Simulation summary

zirconium molybdenum oxide (Zr₂MoO₇) [P2₁/c, #14]; r2SCAN+rVV10; formation energy per atom: -3.07 eV atom⁻¹
magnesium tungsten hydride (Mg₃W₂H₁₈) [P3̄, #147]; r2SCANh; formation energy per atom: -0.15 eV atom⁻¹
Y₂P₂Se₆ [P2₁, #4], spin polarization neglected; r2SCAN+rVV10; formation energy per atom: -1.06 eV atom⁻¹
copper titanium oxide (Cu₂Ti₂O₅) [P1̄, #2]; r2SCAN; formation energy per atom: -2.32 eV atom⁻¹
titanium tantalum nitride (TiTa₃N₆) [Cmcm, #63]; r2SCAN; formation energy per atom: -1.18 eV atom⁻¹
ZnHfO3 [P63mc]; r2SCAN; formation energy per atom: -2.79 eV atom⁻¹
BaCa2CuFe2O7 [P4/mmm]; r2SCAN+U; formation energy per atom: -2.31 eV atom⁻¹
lanthanum rhenium oxide (La₂Re₂O₇) [Cmc2₁, #36]; HSE06; formation energy per atom: -2.42 eV atom⁻¹
nickel scandium niobium oxide (Ni₂ScNbO₆) [P1̄, #2]; r2SCAN+U; formation energy per atom: -2.54 eV atom⁻¹
HfMoO5 [P21/c]; r2SCAN+rVV10; formation energy per atom: -2.83 eV atom⁻¹
gallium silicide (GaSi₃) [P1̄, #2]; r2SCAN; formation energy per atom: 0.03 eV atom⁻¹
Ti3MnC2 [P63/mmc]; r2SCAN; formation energy per atom: -0.69 eV atom⁻¹
CoPdGe [Cmcm]; r2SCAN; formation energy per atom: -0.20 eV atom⁻¹
Tl3PbNi4O14 [Pmma]; r2SCAN; formation energy per atom: -0.88 eV atom⁻¹
Na2CoP2O7 [P-421m]; r2SCAN+U+rVV10; formation energy per atom: -2.31 eV atom⁻¹
magnesium palladium indium antimonide (MgPdInSb₃) [Cm, #8]; r2SCAN+rVV10; formation energy per atom: -0.34 eV atom⁻¹
intermetallic CaFe₃ [P4mm, #99]; r2SCAN; formation energy per atom: 0.51 eV atom⁻¹
manganese chloride [Pnnm, #58]; r2SCAN+rVV10; formation energy per atom: -1.67 eV atom⁻¹ [measured: MnCl2 (scacchite, R-3m): formation enthalpy -481.3 kJ/mol, or -1.663 eV/atom (298.15 K)]
zinc tin antimonide (Zn₂SnSb₂) [Cmcm, #63]; r2SCAN+rVV10; formation energy per atom: -0.03 eV atom⁻¹
MnCo3NiAl4 [Cmmm]; r2SCAN; formation energy per atom: -0.48 eV atom⁻¹
HgAg₂GeTe₄ [I4̄2m, #121]; r2SCAN+D4; formation energy per atom: -0.10 eV atom⁻¹
GeTa₂Te₆ [P1, #1]; r2SCAN+rVV10; formation energy per atom: -0.31 eV atom⁻¹
nickel chromium selenide (Ni₂Cr₂Se₅) [C2/m, #12]; r2SCAN+rVV10; formation energy per atom: -0.60 eV atom⁻¹
In₂Li₃Se₄F [I4̄m2, #119]; r2SCAN; formation energy per atom: -1.40 eV atom⁻¹
Na2MgMn2P2F2 [Cmce]; r2SCAN; formation energy per atom: -1.75 eV atom⁻¹
Sc₂Fe₂Ba₃Si₂O₅ [I4/mmm, #139]; r2SCAN; formation energy per atom: -2.29 eV atom⁻¹
intermetallic FePd₂ [I4/mmm, #139]; r2SCAN; formation energy per atom: -0.16 eV atom⁻¹
intermetallic Cs₄PtAu₂ [I4̄2d, #122]; HSEsol; formation energy per atom: -0.08 eV atom⁻¹
lanthanum molybdenum oxide (LaMoO₃) [Pnma, #62]; r2SCAN+U; formation energy per atom: -2.96 eV atom⁻¹
zirconium nitride (Zr₇N₈) [P1̄, #2]; r2SCAN; formation energy per atom: -1.89 eV atom⁻¹
CsK4BaMg8Ga8(NO)F48·2H2O [P1]; r2SCAN; formation energy per atom: -3.05 eV atom⁻¹
copper zinc nickel oxide (Cu₂ZnNiO₅) [Cm, #8]; r2SCAN+U; formation energy per atom: -1.03 eV atom⁻¹